Computed values

Sc2SbSe (space group Pnma, no. 62), molybdenum on the antimony site, substitution level 1/8; PBEsol; DOS within ~0.4 eV of E_F 0.480 states/eV per atom
CuAg2 (space group P4/nmm, no. 129); r²SCAN; lattice parameter a 2.891 Å; lattice parameter c 11.02 Å; mass density 10.07 g/cm^3; avg. NN distance r_NN 2.675 Å; shortest nearest-neighbor distance 2.450 Å
GaPdRu2Sc4 (space group R-3m, no. 166), copper on the ruthenium site, substitution level 1/8; HSE06; DOS within ~0.4 eV of E_F 0.384 states/eV per atom
NiZr4Si4 (space group C2/m, no. 12); r²SCAN; lattice parameter a 9.851 Å; lattice parameter b 3.734 Å; lattice parameter c 8.626 Å
In2YBa (space group P4/mmm, no. 123); WC; DOS within ~0.2 eV of E_F 0.720 states/eV per atom; average Fermi velocity 4.207 10⁵ m/s
RuSr2LiO6 (space group I4/m, no. 87); PBEsol; DOS within ~0.2 eV of E_F 0.532 states/eV per atom; spin polarization near the Fermi level 15.55 %; maximum local spin moment 0.157 μ_B
InNbO4 (space group P2/c), (010) surface, 5.8 Å film; PBEsol; computed min. direct gap 3.087 eV
IrLi6KO6 (space group R-3m, no. 166), neutral iridium-on-lithium antisite defect, 28-atom cell, μ_i = μ_i(pure element); r²SCAN+D3(BJ)-ATM (remark: doubtful: it includes the strain energy of another functional's geometry); formation enthalpy 5.05 eV
V5NbC4 (space group P4/m, no. 83); HSE06; DOS within ~0.4 eV of E_F 0.353 states/eV per atom; Hill Young's modulus E_H 442.9 GPa; maximum zone-centre vibrational frequency of the computational cell 646.1 cm^-1; ΔH_mix relative to Nb3C2 (P4/mbm) and V3C2 (P4/mbm) 109.3 meV atom⁻¹
CaAsSe3 (space group P1, no. 1); HSE06; heat of formation -0.85 eV/atom
BaAuIn3 (space group I4mm); HSE06; DOS within ~0.4 eV of E_F 0.361 states/eV per atom
AsOF (space group P2_1/c, no. 14), magnesium on the arsenic site, substitution level 1/8; LDA; total spin magnetic moment of the cell 1 μ_B; maximum local spin moment 0.428 μ_B